Simulation summary

r2SCAN+rVV10 run on substrate-free HfO2 film with a thickness of 6 cation layers, cut parallel to the (111) plane of the polar Pca21 crystal, polar axis along c, 1×2 supercell (90 Å²) with 2 OH⁻ adsorbed on the positive surface and 2 H⁺ on the negative, 1 Si substituting for Hf in the positive surface's outermost cation layer (remark: not checked against measurements) finished: average effective coordination number (ECN) of silicon atoms = 3.9, average bond length d_avg at the Si site = 1.638 angstrom, average Bader charge on the silicon atoms = 3.20 e, average change in the vectors between bonded atoms far from any dopant = 0.01 angstrom